Calculated properties

DD-r²SCAN predicts that Si on Ga's site next to a vacancy of Ga in wurtzite GaN (P63mc) (net spin 1 μB at charge -1 and 0 μB at charge -2) has a ΔQ (-1/-2) of 1.68 amu^½ Å and a largest shift in atomic position between the relaxed -1 and -2 charge states of 0.10 Å.
HSE06 gives an O vacancy near the SiO$_{2}$/4H-SiC(1$\bar{1}$00) interface (site in the amorphous SiO$_{2}$ film, 4.4 Å off interface 1, CN = 2 (Si)) (remark: one site in one model; this method missed its lab check; includes rebonding) a ΔQ (+2/0) of 10.8 amu^½ Å.
HSE06 predicts that a $\mathrm{Fe_{i}}$-$\mathrm{Al_{Si}}$ pair in diamond cubic silicon (μ$_{tot}$(q = +1) = 4 μB, μ$_{tot}$(q = 0) = 3 μB) has a ΔQ (+1/0) of 1.64 amu^½ Å and a largest shift in atomic position between the relaxed +1 and 0 charge states of 0.16 Å.
r2SCAN predicts that S on C's site next to interstitial N in 4H-SiC (P63mc) (on the hexagonal site of C, net spin 0 μB at charge +1 and 1 μB at charge 0, in a metastable form at charge 0) (remark: one charge is never the lowest (negative U)) has a ΔQ (+1/0) of 1.23 amu^½ Å and a largest shift in atomic position between the relaxed +1 and 0 charge states of 0.19 Å.